Q: What does HSE06 give for a Zn–vacancy defect pair (Zn$_{Al}$–V$_{Al}$) in wurtzite aluminium nitride (charge -1, spin 3/2, about Cs symmetry, nucleus: Al with 4 N at 1.83 to 1.90 Å, 3.86 Å from the atom with the most spin, mean of 2 alike) (remark: the isotropic part lacks core polarization)?
A: The smallest-magnitude principal value of the ²⁷Al hyperfine tensor is -6.88 MHz, the intermediate-magnitude principal component of A(²⁷Al) is -8.08 MHz and the ²⁷Al principal hyperfine constant A$_{ii}$ (largest in magnitude) is -8.26 MHz.

Q: What does HSE06 give for N on O's site next to a vacancy of Al in θ-Al2O3 (space group C2/m) (charge -1, spin 1/2, on the Al site with 4 O at a mean 1.77 Å and the O site with 3 Al at a mean 1.79 Å, about C1 symmetry, nucleus: Al with 3 O at 1.74 to 1.78 Å and 1 N at 1.89 Å, 1.89 Å from the atom with the most spin) (remark: this charge is never the stable one; the isotropic part lacks core polarization)?
A: The smallest-magnitude principal value of the ²⁷Al hyperfine tensor is -11.2 MHz, the intermediate-magnitude principal component of A(²⁷Al) is -17.5 MHz and the ²⁷Al principal hyperfine constant A$_{ii}$ (largest in magnitude) is -18.6 MHz.